Computed values

According to r²SCAN+rVV10, the reaction O-Si(nPr)Cl2* + H → O-Si(nPr)Cl* + HCl (ligand's removal by a hydrogen atom; following O-H* + Si(nPr)Cl3 → O-Si(nPr)Cl2* + HCl; the grafted Si is bonded to one O of the surface) on α-cristobalite SiO2(101) with 4.9 single Si-OH groups per nm² (1.63 nm² surface cell) has a ΔZPE‡ (transition state minus adsorbed state) of 0.05 eV, a ΔZPE of the transition state relative to the separated reactants of 0.07 eV, a change in zero-point energy on adsorption, before reaction of 0.02 eV and a change in the reaction energy on including ZPE, for separated reactants going to separated products of 0.12 eV.
According to r²SCAN+rVV10, the reaction Cl* + H* → HCl(g) (recombinative desorption) at two neighbouring top atoms (Si-Cl and Si-H) on Si(111) with H termination away from the reaction site (1.15 nm² surface cell) (remark: the saddle may be that of another motion) has a ZPVE correction to the activation barrier of -0.05 eV.
At the r²SCAN+rVV10 level, the reaction SiH3Cl(g) → SiH3* + Cl* (dissociative adsorption) at neighbouring atoms of two dimers in one row (bare Ge and bare Ge) on H-terminated Si(001)-(2×1) except at the reaction site (2.36 nm² surface cell) shows a ΔZPE‡ (transition state minus adsorbed state) of 0.01 eV, a ΔZPE of the transition state relative to the separated reactants of 0.02 eV, a change in zero-point energy on adsorption, before reaction of 0.01 eV and a ZPE(product) − ZPE(separated reactants) of 0.01 eV.
According to r²SCAN+rVV10, the etch step HF(g) → F (on 3 Rh) + H (on 3 Rh) (HF breaking its H-F bond) on clean (111) surface of rhodium (0.99 nm² surface cell) (remark: r2SCAN+rVV10's magnetism here may be an artefact) has a zero-point energy correction to the activation barrier, relative to the adsorbed state of -0.14 eV, a zero-point correction to the apparent activation barrier, measured from the separated reactants of -0.12 eV, a ZPVE correction to the adsorption energy before reaction of 0.02 eV and a ZPVE correction to ΔE_rxn (product relative to separated reactants) of -0.05 eV.
According to r²SCAN+rVV10, the ligand transfer F* + CCl4 → Cl* + CFCl3, which hands Cl to a top Al atom (originally bonded to 3 O and 3 F) on fluorinated α-Al2O3(0001), with 15.3 F per nm² (1.37 nm² cell) has a zero-point energy correction to the activation barrier, relative to the adsorbed state of -0.02 eV, a zero-point correction to the apparent activation barrier, measured from the separated reactants of -0.01 eV and a ZPVE correction to the adsorption energy before reaction of 0.01 eV.
According to r²SCAN+rVV10, the ligand transfer O* + SF4 → O-SF3* + F*, which hands F to a top W atom (originally bonded to 5 O) on bare monoclinic WO3(001) (1.08 nm² cell) has a zero-point energy correction to the activation barrier, relative to the adsorbed state of -0.03 eV, a zero-point correction to the apparent activation barrier, measured from the separated reactants of 0.01 eV, a ZPVE correction to the adsorption energy before reaction of 0.04 eV and a ZPVE correction to ΔE_rxn (product relative to separated reactants) of 0.03 eV.
At the r²SCAN+rVV10 level, the etch step *Ga + *OH + HCl(g) → *Ga-Cl + H2O(g) (HCl turning OH into H2O) on GaN(10-10), with one OH on each top Ga and one H on each top N (0.99 nm² cell) (remark: the saddle covers only a later part of the step) shows a zero-point correction to the activation barrier (from the start of the path) of 0.02 eV and a ZPE(TS) − ZPE(separated reactants) of 0.15 eV.
According to r²SCAN+rVV10, the etch step (*Ge)2GeF2 + H2O(g) → (*Ge)GeF2(OH) + *GeH (H2O breaking the Ge-Ge back bond; once the site has reacted with 1 HF) on H-terminated Ge(100)-(2×1) (one H per dimer atom) (1.28 nm² surface cell) has a ΔZPE‡ (relative to the adsorbed state) of -0.12 eV, a ZPE(TS) − ZPE(separated reactants) of -0.06 eV, a change in zero-point energy upon adsorption, before reaction of 0.06 eV and a ZPE correction to ΔE_rxn (product relative to separated reactants) of -0.02 eV.
According to r²SCAN+rVV10, the reaction PH3(g) → PH2* + H* (dissociative adsorption) at the two atoms of one dimer (bare Si and bare Si) on bare Si(001)-2×1 surface with one Sn atom buried just below the reaction site (2.36 nm² surface cell) (remark: the adsorbed state is at another site) has a ΔZPE‡ (transition state minus adsorbed state) of -0.09 eV and a change in zero-point energy on adsorption, before reaction of 0.09 eV.
According to r²SCAN+rVV10, the etch step *ZnCl + HCl(g) → *ZnCl-Cl + H (on 1 O) (HCl splitting its H-Cl bond; once the site has reacted with 1 HCl) on bare a-InGaZnO4 (at a site with one Zn that starts bonded to O at 1.96, O at 1.97, O at 2.05 and Cl at 2.30 Å, 1.16 nm² cell) (remark: one patch of a glass that a learned potential made; the reference surface relaxed to a lower form) has a ΔZPE‡ (relative to the adsorbed state) of -0.02 eV, a ZPE(TS) − ZPE(separated reactants) of 0.00 eV, a change in zero-point energy upon adsorption, before reaction of 0.02 eV and a ZPE correction to ΔE_rxn (product relative to separated reactants) of 0.13 eV.
According to r²SCAN+rVV10, the reaction N-H* + N-Hf(NH2)3* → (N)2Hf(NH2)2* + NH3 (condensation; following N-H* + HfCl4 → N-HfCl3* + HCl and then N-HfCl3* + NH3 → N-HfCl2(NH2)* + HCl and then N-HfCl2(NH2)* + NH3 → N-HfCl(NH2)2* + HCl and then N-HfCl(NH2)2* + NH3 → N-Hf(NH2)3* + HCl; the grafted Hf is bonded to one N and two NH2 of the surface) on β-Si3N4 (0001) surface with NH2 and NH densities of 6.0 and 6.0 nm⁻², respectively (1.50 nm² surface cell) has a ZPVE correction to the activation barrier of -0.13 eV and a ZPE(separated products) − ZPE(initial state) of -0.10 eV.
At the r²SCAN+rVV10 level, the etch step *TiF + HF(g) → *TiF-F + H (on 1 O) (HF splitting its H-F bond; once the site has reacted with 1 HF) on tetragonal SrTiO3(001) (clean, TiO2-terminated) (1.21 nm² surface cell) shows a zero-point energy correction to the activation barrier, relative to the adsorbed state of -0.01 eV, a zero-point correction to the apparent activation barrier, measured from the separated reactants of 0.05 eV and a ZPVE correction to the adsorption energy before reaction of 0.06 eV.
According to r²SCAN+rVV10, the reaction BH3(g) → BH2* + H* (dissociative adsorption; BH2 goes to the Ge atom and H to the Si atom) at the two atoms of one dimer (bare Si and bare Ge) on clean Si0.75Ge0.25(001)-(2×1), coherently strained to the Si lattice constant (−1.0%) (2.36 nm² surface cell) (remark: one random arrangement of the alloy) has a ΔZPE‡ (transition state minus adsorbed state) of -0.05 eV, a ΔZPE of the transition state relative to the separated reactants of 0.06 eV and a change in zero-point energy on adsorption, before reaction of 0.11 eV.
At the r²SCAN+rVV10 level, the reaction NH2* + H* → NH* + H2(g) (elimination from an adsorbed fragment; the group's H leaves with the other site's H) at two neighbouring top atoms (Al-NH2 and Al-H) on otherwise H-covered AlN(0001) (H on three top atoms in four, 1.00 nm² cell) (remark: the surface rearranged as it relaxed) shows a ZPVE correction to the activation barrier of -0.11 eV and a ZPE(separated products) − ZPE(initial state) of -0.24 eV.
At the r²SCAN+rVV10 level, the reaction O-H* + HfCl4 → O-HfCl3* + HCl (first ligand exchange) on hydroxylated bixbyite In2O3(111), with 3.4 bridging OH per nm² (1.78 nm² cell) (remark: the saddle may be that of another motion) shows a ΔZPE‡ (transition state minus adsorbed state) of -0.11 eV and a ΔZPE of the transition state relative to the separated reactants of -0.07 eV.